Li₂Be₂PAs [#187] by hybrid DFT (HSE06) -> theoretical band gap 1.93 eV
CdMg₅S₄Te₂ [#156] by SevenNet-0 (machine-learned potential) -> shear modulus (VRH average) 15.69 GPa, polycrystalline Young's modulus (Hill) 42.08 GPa, C11 69.00 GPa, C12 35.92 GPa, C13 30.50 GPa, C33 64.93 GPa